crystal; space group; system; theory; remark; result
gaseous SbH2(OiPr); -; name: dihydrido(isopropoxo)antimony; binary-encounter-Bethe (BEB) theory on G0W0 levels//ωB97X-D3(BJ); not checked against measurements; position of the maximum in the electron ionisation cross-section 70 eV
N_O defect near the polar-face SiO2/4H-SiC interface; -; 0.9 Å into the amorphous SiO2 from interface 1, the Si face, (0001), of 4H-SiC against SiO2, at a site bonded to 2 Si, Fermi level at the VBM of 4H-SiC, against N2 molecules and O2 molecules; HSE06; "one site in one model; its rebonding leaves an atom further out short of a bond; not converged with the cell's size; not checked against measurements"; defect formation energy in charge state +2 5.68 eV
reaction Ru(C2H5)Cp(CO)2* → Ru(C2H5)Cp(CO)* + CO* on Ru(10-15) precovered with 8.9 CO per nm²; -; 1.69 nm² cell; optB88-vdW//rev-vdW-DF2; "the same calculation in rev-vdW-DF2 missed its lab check on clean surfaces' barriers; it binds differently on the clean surface"; transition-state destabilisation relative to the clean surface, both energies referenced to the gas (positive = less stable) 1.71 eV
a shorted capacitor of polar (Pca21) Hf0.5Zr0.5O2 (001) between O-ended IrO2(100) electrodes; -; 8 cation planes thick, ordered alloy, rutile IrO2 strained to fit the film, abrupt single-domain model, polarization counted from cubic fluorite, with 1/2 O added and 1/2 H added for each outermost cation at its top interface, polarized toward the top interface, at the interface that the polarization points toward; r2SCAN+rVV10; "not checked against measurements; the film reconstructed here"; "areal density of O(film)–Ir(electrode) contacts 7.6 per nm²; shortest contact distance between film O and electrode Ir atoms 1.96 Å; average length of interfacial contacts between O atoms of the film and Ir atoms of the electrode 2.02 Å; areal density of Hf(film)–O(electrode) contacts 5.0 per nm²; shortest contact distance between film Hf and electrode O atoms 2.15 Å; average length of interfacial contacts between Hf atoms of the film and O atoms of the electrode 2.40 Å"
α-cristobalite SiO2(101) with 4.9 single silanols per nm²; -; loss peak (mostly the scissor of OH2 bonded to Mg) in the infrared difference spectrum (after less before, reacting groups only, field normal to the surface, 20 cm-1 line width) of the step Mg-O-H* + HfCl4 → Mg-O-HfCl3* + HCl (earlier: MgCp2 binds at O-H and loses Cp as CpH, then H2O replaces the grafted group's Cp with OH, releasing CpH), 1.6 nm² cell; r2SCAN+rVV10; "such values missed their lab check in r2SCAN+rVV10; other bonds also changed, which the equation doesn't show; the product may have lower forms"; vibrational frequency in the harmonic approximation 1624 1/cm
ZrHfO4; Pc, #7; substitutional Pt on the Hf site, polar orthorhombic phase, Hf and Zr in alternate (001) planes, charge -3, spin 1/2, about C1 symmetry, nucleus: Hf with 7 O at 1.99 to 2.29 Å, 3.21 Å from the atom with the most spin; PBEsol on HSE06 geometries; "hardly checked against measurements for such a metal; this charge is never the stable one; the isotropic part lacks core polarization"; "isotropic component of the ¹⁷⁷Hf hyperfine tensor -4.33 MHz; axial part (A∥ − A_iso)/2 of the ¹⁷⁷Hf hyperfine tensor -0.22 MHz"
individual F atom on the (0001) surface of Zn; -; -; r2SCAN+rVV10; this method missed its lab check on barriers; lowest hopping diffusion barrier 0.068 eV
an extra Ni atom in amorphous Zn2SiO4; -; charge 0, mean over cells' lowest sites; r2SCAN; "a learned potential made the glass; charge or spin leaves the guest in some cells"; "Bader partial charge of nickel 0.58 e; total magnetic moment 1 Bohr magnetons"
W2N; I4_1/amd, #141; isolated [100] nanowire with a diameter of 0.93 nm, made, 24 atoms per repeat, as W16N8; RPBE on rescaled r2SCAN geometries; this method missed its lab check on elements' work functions; work function 3.62 eV
AlN; -; substitutional B on the Al site paired with substitutional B on the Al site, charge -1, spin 1/2, about C1 symmetry, nucleus: Al with 4 N at 1.89 to 1.92 Å, 3.1 Å from the atom with the most spin; HSE06; this charge is never the stable one; "²⁷Al quadrupolar coupling constant 2.18 MHz; asymmetry of the EFG tensor 0.89; atomic spin population (Voronoi partitioning) 0.014 electrons; site-projected net spin of s character (PAW sphere) 0.003 electrons; l = 1 component of the spin population in the atom's PAW sphere 0.003 electrons; d contribution to the site's PAW-sphere spin magnetisation 0.002 electrons"
amorphous indium zinc oxide with an atomic In:Zn ratio of 1:1; -; "O atom (bonded to 4 In; 2.61 Å from the defect) at interstitial H (charge +1; as a hydroxyl; nearest metals Zn at 2.5 Å, Zn at 2.6 Å, Zn at 2.6 Å, In at 2.6 Å and In at 2.8 Å)"; r2SCAN; "not checked against measurements; a learned potential made the glass; without the cell's charged background, about 0.2 eV higher per unit of positive charge; with the core hole its sign may differ"; "initial-state O 1s core-level binding energy shift relative to the O average in the defect-free film -0.12 eV; defect-induced initial-state shift in the O 1s binding energy of the same atom -0.06 eV"
monoclinic As2Se3; -; substitutional C on the Se site, on the 4e site with 2 As neighbours at a mean 2.41 Å; DD-RSH-CAM; "a lower state may be missing; a further charge may be stable"; highest thermodynamically stable charge state 2 e
antipolar orthorhombic (Pbca) HfO2 with Sc on 6.25% of the cation sites and compensating vacancies on 1.56% of the O sites; -; clamped to the polar phase's (111) plane at -2% biaxial strain, in its own lowest orientation, one quasi-random Hf30Sc2O63 cell; PBEsol; not checked against measurements; ΔE vs. polar Pca21 film -21.6 meV per formula unit
aqueous [TeO2(C6H4O2)(OH)2]²⁻ ion; -; "octahedral, singlet, ligand bound by 2 phenolic O; ligand, in any protonation state: catecholate"; ωB97M-V/SMD//B3LYP-D4 with no outer waters; -; "E(HOMO) -7.759 eV; E(LUMO) (may correspond to a diffuse state) 0.173 eV; Gibbs energy of solvation in a continuum solvent -860.9 kJ mol⁻¹; dipole moment μ about the centre of mass 13.37 D"
amorphous indium gallium oxide with an atomic In:Ga ratio of 1:2; -; O atom (bonded to 1 In and 2 Ga at 1.83 to 2.12 Å) (the lower in coupling of 2 such), defect-free, quenched sample 3; LAK on r2SCAN geometries; "such values missed their lab check; a learned potential made the glass"; oxygen-17 quadrupolar coupling C_Q 4.09 MHz
monoclinic ZrO2; -; substitutional C on the O site paired with substitutional Y on the Zr site, charge 0, spin 1/2, on the O site with 3 Zr at a mean 2.09 Å, about C1 symmetry, nucleus: Y with 6 O at 2.17 to 2.36 Å and 1 C at 2.87 Å, part of the defect, 2.87 Å from the atom with the most spin; DD-PBE0 on HSE06 geometries; -; atomic spin population (Voronoi partitioning) 0.002 electrons